Within DFT (r2SCAN), a substitutional P impurity at the O site (PO) in MgO (neutral, 1 unpaired electron) is found to have a smallest eigenvalue of the on-site force-constant matrix of P of 18.3 eV/Å², a P self-force constant in the principal direction of intermediate stiffness of 22.3 eV/Å² and an on-site spring constant k$_{max}$ of phosphorus in the direction of greatest stiffness of 22.3 eV/Å². A P interstitial defect ($\mathrm{P_{i}}$) in 4H-SiC (P6$_3$mc, #186) (4H polytype, charge +1) was studied in hybrid DFT (HSE06) (remark: from a small supercell, whose images affect the defect strongly), where its smallest eigenvalue of the on-site force-constant matrix of P equals 18.3 eV/Å², its P self-force constant in the principal direction of intermediate stiffness equals 29.6 eV/Å² and its on-site spring constant k$_{max}$ of phosphorus in the direction of greatest stiffness equals 43.7 eV/Å².